First-principles data

1. TiSiC2 (space group P63mc), (0001) in-plane biaxial strain of -2%: DFT-PBE volume 12 Å³ per atom
2. NbTaSe5 (space group Pmn21): DFT-PBE volume 37 Å³ per atom